First-principles data

ScAl in Pm-3m, no. 221, free-standing (110) nanofilm (thickness 0.24 nm), 1 atomic layer; r2SCAN meta-GGA (remark: the relaxation wasn't fully converged; magnetic here, unlike the bulk, perhaps spuriously); largest atomic magnetic moment 0.24 μB; lowest atomic magnetic moment (negative if opposed to the largest) 0.01 μB; net sum of the atomic magnetic moments (per 2-atom cell) 0.25 μB